DFT results

We ran r2SCAN+DMFT at 600 K with a fixed double counting on Fe₃Te (space group P4/nmm, No. 129) (double counting: fixed, bands: r2scan, kelvin: 600) and found that its relative resistivity variation (assumed scattering rate 1/τ → 0.1/τ) is 2 % and its electronic thermal conductivity κ_e in the paramagnetic state at 600 K from DMFT is 6.7 W/(m K).